Simulation summary

When the initial uptake of bis(ethylcyclopentadienyl)ruthenium after the inhibitor hexamethyldisilazane (100 Pa; a layer with a one-molecule gap in each cell wherever it stays, which leaves SiOCH with none) on bare Cu(111) versus methylated amorphous SiO2 (a model of SiOCH), with 2.8 Si-CH3 and 1.4 OH per nm² (partial pressure of the precursor: 10 Pa) is calculated with transition-state theory on r2SCAN+rVV10 (no better than guessing on published processes) (remark: this method missed its lab check on sticking probabilities; first steps on ideal surfaces, not a film's selectivity; one patch of a glass that a learned potential made; the slab may have a lower form; this approach missed its lab check on selectivity; uptake on Cu(111) may be too high; uptake on SiOCH may be too high), the decadic logarithm of the uptake rate ratio r(Cu(111))/r(SiOCH) at 250 °C is 15.8 and the decadic logarithm of the uptake rate ratio r(Cu(111))/r(SiOCH) at 350 °C is 12.6.